VHfSe3Te [P3m1] / vdW-DF2 / D(E) averaged from about 0.2 eV below to about 0.2 eV above E_F 0.479 states/eV per atom / spin polarization near E_F 82.87 % / largest atomic spin magnetic moment 1.361 μB
Ni4Pt [I4/mmm] / TASK / total magnetic moment per atom 0.66 μB per atom